First-principles data

| formula | case | functional | remark | result |
|---|---|---|---|---|
| a Ga dangling bond (backed by three N) with added NH2 near the interface of Al2SiO5 on GaN(0001) | 0.8 Å into the GaN from interface 1, the Ga face, (0001), of GaN against Al2SiO5 | r2SCAN meta-GGA | one site in one model; one charge is only metastable; a lower structure may be missing; the passivant also bonds to other atoms; its depth differs with its charge; the same calculation in HSE06 missed its lab check | transition level above valence band of GaN (+1/0) -0.10 eV |
| C on Ga's site with added H near the interface of Al2O3 on GaN(0001) | 3.3 Å inside GaN from interface 1, Al₂O₃/GaN on the (0001) Ga face | TASK | one site in one model; a metastable level in HSE06; the passivant doesn't stay bonded at the defect; the same calculation in HSE06 missed its lab check | transition level above valence band of GaN (+2/+1) 1.86 eV; transition level above valence band of GaN (+1/0) 1.85 eV |
| near-interface H_i at the GaN(0001)/pseudomorphic Al₀.₅Ga₀.₅N interface | 2.4 Å into the Al0.5Ga0.5N from interface 1, the Ga face, (0001), of GaN against Al0.5Ga0.5N, bonded to 1 N at charge +1, bonded to 1 Al + 2 Ga at charge -1 | HISS | one site in one model; one charge is only metastable; the same calculation in HSE06 missed its lab check | transition level above valence band of GaN (+1/0) 4.15 eV |
| an Al vacancy near the interface of pseudomorphic Al0.25Ga0.75N on GaN(0001) | 3.5 Å into the Al0.25Ga0.75N from interface 2, the N face, (000-1), of GaN against Al0.25Ga0.75N, at a site bonded to 4 N | HSE06 hybrid DFT | one site in one model; this method missed its lab check | transition level above valence band of GaN (0/-1) 1.37 eV; transition level below conduction band of GaN (0/-1) 1.84 eV; transition level above valence band of Al0.25Ga0.75N (0/-1) 1.62 eV; transition level below conduction band of Al0.25Ga0.75N (0/-1) 2.10 eV; transition level above valence band of GaN (-1/-2) 1.76 eV; transition level below conduction band of GaN (-1/-2) 1.45 eV |
| C_N near the Si₃N₄/GaN polar-face interfaces | 1.4 Å inside GaN from interface 1, Si₃N₄/GaN on the (0001) Ga face | HSE06 hybrid DFT | one site in one model; this method missed its lab check | transition level above valence band of GaN (+1/0) 0.34 eV; transition level above valence band of GaN (0/-1) 1.02 eV |
| V_N + 2F defect close to the interface of SiO₂ on the polar faces of GaN | 1.3 Å inside GaN from interface 1, SiO₂/GaN on the (0001) Ga face | TASK | one site in one model; a metastable level in HSE06; the same calculation in HSE06 missed its lab check | transition level above valence band of GaN (+1/0) 2.64 eV; transition level above valence band of GaN (0/-1) 1.89 eV |
| V_O defect in the interface region of HfO₂ on GaN(0001) | interface 2, GaN (0001̄) (N face)/amorphous HfO₂, d = 4.7 Å into the HfO₂, site bonded to 3 Hf atoms | HISS | one site in one model; not converged with the cell's size; a lower structure may be missing; the same calculation in HSE06 missed its lab check | transition level above valence band of GaN (+2/0) 3.90 eV |